Calculations on the point defect F(O) (site 1 of 2) in MoSn2O6 (P4_2/mnm) (1 in 24) with r2SCAN yield a M_tot per cell of 9 Bohr magnetons and a highest spin magnetic moment among all atomic sites of 1.818 Bohr magnetons.

With r2SCAN, we obtain for In9GaPb2 (Pmmm) (remark: doubtful: it includes the strain energy of another functional's geometry) a heat of formation of 0.02 eV atom⁻¹.

With r2SCAN, we obtain for RbCdBiBr6 (P312) a heat of formation of -1.30 eV atom⁻¹.

With HSE06, we obtain for the (110) surface of NaAlSe2 (I-42d) (11.7 Å film) a computed minimum direct band gap of 3.725 eV.